Q: What does r2SCAN+rVV10 give for monocarboaluminate (Ca4Al2(CO3)(OH)12·5H2O)?
A: The ratio of bulk modulus to shear modulus is 2.13, the longitudinal elastic wave velocity (vl) is 5.78 km s⁻¹, the transverse acoustic velocity is 3.11 km s⁻¹, the average speed of sound is 3.47 km s⁻¹, the Debye characteristic temperature is 507 K and the κL,min is 1.6 W/(m K).

Q: What does r2SCAN meta-GGA give for Bi3RuO7 [C2221]?
A: The magnitude of ms(Ru) with SOC is 1.29 μB.